Simulation summary

(0 1 0) ordered InAs0.5Sb0.5 surface (space group No. 8), 5.7 Å film by DFT (PBE) (remark: doubtful: it includes the strain energy of another functional's geometry) -> surface formation energy 0.17 J/m^2
(11-20) In4CdAs4S surface (space group No. 160), 8.7 Å film by PBE+D3(BJ) -> valence band maximum below the vacuum level 5.05 eV
Si2CGe (space group No. 160) by DFT (PBEsol) -> density of states N(E) averaged over approximately EF ± 0.4 eV 0.266 states/eV per atom
(1 0 0) LiBGeO4 surface (space group No. 82), 9.1 Å film by RPBE -> electron affinity 3.60 eV
4H diamond (C) (space group P63/mmc), (0001) surface, 4.1 Å film, hydrogen-capped by DFT (PBEsol) -> valence band maximum below the vacuum level 4.08 eV
demicheleite-(Br) (BiSBr) (space group No. 62), Se-on-S substitution, 1 in 8 by PET-MAD-S 1.6+D3(BJ) (machine-learned potential) -> substitutional energy 0.23 eV
Sb4SSe2Te3 (space group Cm), sheet, 3 layers by PBE+D3(BJ) (remark: doubtful) -> valence band maximum below the vacuum level 5.12 eV
Pt3Se4Te2 (space group No. 156), isolated sheet, 1 layer by DFT-LDA (remark: doubtful: it includes the strain energy of another functional's geometry) -> E_f -0.35 eV per atom
ScGaN2 (space group Fd-3m) by DFT (PBE) (remark: doubtful: it includes the strain energy of another functional's geometry) -> E_f -0.96 eV per atom
MoSiC2 (space group No. 156), Nb-on-Mo substitution, 11.1% Nb by DFT (PBE) -> density of states N(E) averaged over approximately EF ± 0.4 eV 0.327 states/eV per atom
(0001) beta-Ge3N4 surface, 6.2 Å film by HSE06@PBE -> calculated band gap 2.41 eV
Pt2PdLi2SN8 (space group No. 12) by DFT (PBE) -> density ρ 7.043 g/cc, average nearest-neighbour interatomic distance 1.908 angstrom, a-axis length 10.05 angstrom, lattice constant b 6.137 angstrom, lattice constant c 5.934 angstrom, angle between the a and c axes of the conventional cell 122.5 degrees